DFT results

HSE06-D3(BJ)//r2SCAN+rVV10 with a ωB97M-V cluster correction predicts that the reaction O-H* + ZnMe2 → O-ZnMe* + CH4 (first ligand exchange) on (101) surface of α-cristobalite SiO2 with 4.9 Q³ silanols per nm² (1.63 nm² cell) (remark: not checked against measurements) has an adsorption energy before reaction (negative if bound) of -0.56 eV, a reaction energy (from the separated reactants to the separated products) of -1.33 eV, a reaction energy (from the separated reactants to the adsorbed products, before desorption) of -1.47 eV and a desorption energy of the gaseous product of 0.15 eV.